r2SCAN predicts that C15 ScAl2 in Fd-3m has a compression modulus of 95 GPa.